When TiFe2Co2Au (No. 44) is calculated with DFT-PBEsol (remark: doubtful; without LO-TO splitting), the top zone-centre optical mode is 360 cm⁻¹.